DFT results

- ZnPt₃Sr₂Si₄ [P4̄m2]: DFT (r2SCAN) R(450 nm) 46 %, R(550 nm) 53 %, R(633 nm) 62 %, R(650 nm) 62 %